formula, space group, theory, result
tetragonal Ti₃CuGa₂, "P4/mmm, no. 123", r²SCAN, Vzz(Cu) -3.83 ×10²¹ V/m²; copper electric field gradient (EFG) asymmetry parameter 0.02; Cu quadrupolar coupling constant CQ (absolute value) 20.4 MHz; highest ν_NQR(Cu) 10.2 MHz; Vzz(Ga) -8.75 ×10²¹ V/m²; gallium electric field gradient (EFG) asymmetry parameter 0.04
rhombohedral PbLa₂Br₂, "R3̄m, no. 166", r2SCAN+rVV10, Vzz(Br) -3.83 ×10²¹ V/m²; bromine electric field gradient (EFG) asymmetry parameter 0.00; Br quadrupolar coupling constant CQ (absolute value) 28.6 MHz; highest ν_NQR(Br) 14.3 MHz
BaCr10O15, Cmce, r2SCAN+U, Vzz(Ba) -12.9 ×10²¹ V/m²; barium electric field gradient (EFG) asymmetry parameter 0.39; Ba quadrupolar coupling constant CQ (absolute value) 73.8 MHz; highest ν_NQR(Ba) 37.8 MHz
monoclinic C₁₂H₁₀O₂S₂, "P2₁/c, no. 14", r2SCAN+rVV10, Vzz(O) -17.1 ×10²¹ V/m²; oxygen electric field gradient (EFG) asymmetry parameter 0.18; O quadrupolar coupling constant CQ (absolute value) 10.6 MHz; highest ν_NQR(O) 3.16 MHz; Vzz(S) 16.1 ×10²¹ V/m²; sulfur electric field gradient (EFG) asymmetry parameter 0.32
tetragonal Fe₂CoIr₉, "P4/mmm, no. 123", r²SCAN, Vzz(Fe) -0.58 ×10²¹ V/m²; iron electric field gradient (EFG) asymmetry parameter 0.00; Vzz(Co) -2.12 ×10²¹ V/m²; cobalt electric field gradient (EFG) asymmetry parameter 0.00; Co quadrupolar coupling constant CQ (absolute value) 21.5 MHz; highest ν_NQR(Co) 4.60 MHz
triclinic MgMnIn₂Br₆, "P1̄, no. 2", r2SCAN+U+rVV10, Vzz(Mg) 0.40 ×10²¹ V/m²; magnesium electric field gradient (EFG) asymmetry parameter 0.28; Mg quadrupolar coupling constant CQ (absolute value) 1.93 MHz; highest ν_NQR(Mg) 0.570 MHz; Vzz(Mn) 1.33 ×10²¹ V/m²; manganese electric field gradient (EFG) asymmetry parameter 0.29
monoclinic Rb₂HgCdBr₆, "C2/m, no. 12", r2SCAN+rVV10, Vzz(Rb) -2.15 ×10²¹ V/m²; rubidium electric field gradient (EFG) asymmetry parameter 0.54; Rb quadrupolar coupling constant CQ (absolute value) 6.94 MHz; highest ν_NQR(Rb) 3.63 MHz; Vzz(Cd) 6.21 ×10²¹ V/m²; cadmium electric field gradient (EFG) asymmetry parameter 0.49
monoclinic CsNbSBr₄, "C2, no. 5", r2SCAN+rVV10, Vzz(Cs) 1.28 ×10²¹ V/m²; cesium electric field gradient (EFG) asymmetry parameter 0.09; Cs quadrupolar coupling constant CQ (absolute value) 0.106 MHz; highest ν_NQR(Cs) 0.023 MHz; Vzz(Nb) -3.05 ×10²¹ V/m²; niobium electric field gradient (EFG) asymmetry parameter 0.82